r2SCAN+rVV10 run on model SiOCH: methylated a-SiO2, 2.8 Si-CH3 nm⁻², 1.4 OH nm⁻², 1,2-ethanedithiol adsorbed, cell footprint 1.45 nm² (remark: one patch of a glass that a learned potential made; the slab may have a lower form) finished: shortest distance from the molecule's S to the surface's H = 2.28 Å, net Bader charge of the adsorbed molecule = 0.07 e